Q: What does SevenNet-l3i5 (machine-learned potential) give for PbGe3SSeTe2 [Pmm2, #25] (remark: doubtful: the cell and its end members may not have kept one structure)?
A: The Pb4SSeTe2–Ge4SSeTe2 mixing energy (Pmm2 endmembers as reference) is 7.182 meV atom⁻¹.